Calculated properties

DFT (r2SCAN) predicts that MoO₃ (space group Pnma, #62) (remark: has imaginary modes) has a frequency of the most unstable phonon mode of -30 cm⁻¹ and a highest phonon frequency ω_max of 1034 cm⁻¹.

DFT (r2SCAN) gives Y2Zr2O5S2 (space group I4/mmm) (remark: has imaginary modes) a frequency of the most unstable phonon mode of -57 cm⁻¹, a highest phonon frequency ω_max of 941 cm⁻¹ and a highest longitudinal-optic mode frequency at the Brillouin zone centre of 941 cm⁻¹.

DFT (r2SCAN) gives AuBiOTe (space group P4/nmm, #129) (remark: has imaginary modes) a frequency of the most unstable phonon mode of -58 cm⁻¹.

r2SCAN+rVV10 gives BiBa₄AsO (space group Cmcm, #63) (remark: has imaginary modes) a frequency of the most unstable phonon mode of -24 cm⁻¹ and a highest phonon frequency ω_max of 368 cm⁻¹.

r2SCAN+U predicts that inverse spinel TiCo₂O₄ (space group Imma, #74) (remark: has imaginary modes) has a frequency of the most unstable phonon mode of -116 cm⁻¹, a highest phonon frequency ω_max of 693 cm⁻¹ and a highest longitudinal-optic mode frequency at the Brillouin zone centre of 693 cm⁻¹.

r2SCAN+rVV10 predicts that Ba₅Sb₂OS (space group P4/mmm, #123) (remark: has imaginary modes) has a frequency of the most unstable phonon mode of -79 cm⁻¹, a highest phonon frequency ω_max of 395 cm⁻¹ and a highest longitudinal-optic mode frequency at the Brillouin zone centre of 279 cm⁻¹.

DFT (r2SCAN) gives PdSrF₆ (space group R-3, #148) (remark: has imaginary modes) a frequency of the most unstable phonon mode of -25 cm⁻¹, a highest phonon frequency ω_max of 653 cm⁻¹ and a highest longitudinal-optic mode frequency at the Brillouin zone centre of 653 cm⁻¹.

DFT (r2SCAN) gives SrGeAs₂O₈ (space group C2/m, #12) (remark: has imaginary modes) a frequency of the most unstable phonon mode of -50 cm⁻¹, a highest phonon frequency ω_max of 965 cm⁻¹ and a highest longitudinal-optic mode frequency at the Brillouin zone centre of 965 cm⁻¹.